{"formula": "Ru2Ga3", "sg": "I4/mmm", "xc": "DFT-PBEsol", "formation energy [eV per atom]": -0.34}
{"formula": "hexagonal NbIrLi", "sg": "P-62m", "xc": "SG4", "formation energy [eV per atom]": -0.17}